According to r2SCAN+D3(BJ), Hg3S2Te (#5) (P1 ordered phase, 13% dissimilar pairs) (remark: doubtful: it includes the strain energy of another functional's geometry) has a relative energy vs. the C2 ordering with 27% heteroatomic pairs of -4.714 meV per atom.